crystal; system; theory; band gap of the r2SCAN starting point for G0W0 [eV]
hexagonal FeInO₃; start: r²SCAN; DFT (r2SCAN); 1.32